Calculated properties

compound; space group; case; functional; remark; result
TmTl; -; (110) surface slab, about 11 Å thick; DFT-PBEsol; -; "a-axis lattice constant 3.765 Å; b 5.324 Å; nearest-neighbor distance averaged over all atoms 3.244 Å; thickness t measured between outermost atomic centres 8.066 Å"
Zr5SnSb2; C2/c, no. 15; -; DFT-r2SCAN; -; "a-axis lattice constant 12.57 Å; b 11.21 Å; lattice constant c 5.675 Å"
InAlSe3; -; two-dimensional structure; DFT-r2SCAN; -; "a-axis lattice constant 3.931 Å; thickness t measured between outermost atomic centres 6.428 Å"
AgCuAl2Te4; I-4, no. 82; substitutional Bi impurity at the Te site, 1 in 16; DFT-r2SCAN; -; "a-axis lattice constant 6.174 Å; lattice constant c 12.24 Å; mean distance between the dopant and its 4 nearest neighbours 2.720 Å; ΔV_atom/V_atom 0.497 %"
CoNiCu6; P3m1; -; DFT-r2SCAN; -; "a-axis lattice constant 2.500 Å; lattice constant c 16.64 Å; density ρ 9.202 g/cc; nearest-neighbor distance averaged over all atoms 2.499 Å; minimum interatomic distance 2.497 Å"
WPd3Cu2; P4/mmm; V substituting for W, 1 in 4; DFT-r2SCAN; -; "a-axis lattice constant 2.762 Å; lattice constant c 10.82 Å; mean distance between the dopant and its 12 nearest neighbours 2.734 Å; ΔV_atom/V_atom -0.611 %"
ordered W0.875Mo0.125; R-3m, no. 166; substitutional Ta impurity at the Mo site, 1 in 4; DFT-r2SCAN; -; "a-axis lattice constant 8.973 Å; lattice constant c 10.99 Å; mean distance between the dopant and its 8 nearest neighbours 2.766 Å; ΔV_atom/V_atom 0.386 %"
CaSc2Pt3; P4/mmm, no. 123; substitutional Cd impurity at the Ca site, 1 in 4; DFT-r2SCAN; -; "a-axis lattice constant 3.272 Å; lattice constant c 10.36 Å; mean distance between the dopant and its 14 nearest neighbours 3.170 Å; ΔV_atom/V_atom -1.557 %"
Ta3Si2; P4/mbm, no. 127; substitutional As impurity at the Si site, 1 in 12; DFT-r2SCAN; -; "a-axis lattice constant 6.686 Å; lattice constant c 3.513 Å; mean distance between the dopant and its 9 nearest neighbours 2.656 Å; ΔV_atom/V_atom 0.528 %"
Sr2Au2Ge3; Cmcm, no. 63; -; DFT-r2SCAN; -; "a-axis lattice constant 4.645 Å; b 19.43 Å; lattice constant c 7.142 Å; density ρ 8.112 g/cc; nearest-neighbor distance averaged over all atoms 2.772 Å; minimum interatomic distance 2.454 Å"
SnC; R-3m, no. 166; substitutional Sb impurity at the Sn site, 1 in 14; DFT-r2SCAN; -; "a-axis lattice constant 3.553 Å; lattice constant c 18.35 Å; mean distance between the dopant and its 3 nearest neighbours 2.232 Å; ΔV_atom/V_atom 0.225 %"
In3Ga2P5; I-4m2; Te substituting for P (next to 2 Ga and 2 In), 20% Te; DFT-r2SCAN; -; "a-axis lattice constant 4.181 Å; lattice constant c 29.59 Å; mean distance between the dopant and its 4 nearest neighbours 2.821 Å; ΔV_atom/V_atom 10.36 %"
Ti2Pt2S3Se5; Pm, no. 6; -; r2SCAN+D3(BJ); -; "a-axis lattice constant 6.187 Å; b 3.574 Å; lattice constant c 11.31 Å"
Au2Zn2In; I4/mmm, no. 139; -; DFT-r2SCAN; -; "a-axis lattice constant 3.731 Å; lattice constant c 13.18 Å"
HfZrGe2O8; Pm; -; DFT-HSE06; -; "a-axis lattice constant 4.593 Å; b 3.076 Å; lattice constant c 9.293 Å"
wolframite-type GaTaO4; P2/c, no. 13; substitutional Ag impurity at the Ga site, 1 in 4; DFT-HSE06; -; "a-axis lattice constant 4.619 Å; b 5.633 Å; lattice constant c 5.027 Å; mean distance between the dopant and its 6 nearest neighbours 2.117 Å; ΔV_atom/V_atom 2.905 %"
Co3Ag2; P3m1, no. 156; substitutional Ni impurity at the Co site (site 5 of 6), 16.7% Ni; DFT-r2SCAN; -; "a-axis lattice constant 2.673 Å; lattice constant c 21.80 Å; mean distance between the dopant and its 12 nearest neighbours 2.632 Å; ΔV_atom/V_atom -0.326 %"
CrNi6Sn; P4/mmm; Mn substituting for Cr, 1 in 4; DFT-r2SCAN; doubtful: the cells may be in different spin or electronic states, so their differences needn't come from the stated change; "a-axis lattice constant 3.633 Å; lattice constant c 7.177 Å; mean distance between the dopant and its 12 nearest neighbours 2.524 Å; ΔV_atom/V_atom 0.880 %"
CuSnSbSe3; P21/m; -; DFT-r2SCAN; -; "a-axis lattice constant 8.779 Å; b 3.981 Å; lattice constant c 9.003 Å"
Pd2AuSn; P4/mmm, no. 123; -; DFT-r2SCAN; -; "a-axis lattice constant 4.188 Å; lattice constant c 3.838 Å"
hexagonal GaTe; P63/mmc; Ag substituting for Ga, 1 in 16; r2SCAN+D3(BJ); -; "a-axis lattice constant 4.108 Å; lattice constant c 16.63 Å; mean distance between the dopant and its 4 nearest neighbours 2.635 Å; ΔV_atom/V_atom -0.301 %"
HfO2; -; (100) surface slab, about 7 Å thick; DFT-PBEsol; -; "a-axis lattice constant 3.565 Å; b 5.145 Å; nearest-neighbor distance averaged over all atoms 1.998 Å; thickness t measured between outermost atomic centres 5.612 Å"
V3W5; Im-3m, no. 229; substitutional Hf impurity at the vanadium site, 1 in 12; DFT-r2SCAN; -; "a-axis lattice constant 6.223 Å; mean distance between the dopant and its 8 nearest neighbours 2.762 Å; ΔV_atom/V_atom 1.468 %"
KAgRuF6; P312, no. 149; -; DFT-r2SCAN; -; "a-axis lattice constant 6.011 Å; lattice constant c 5.018 Å"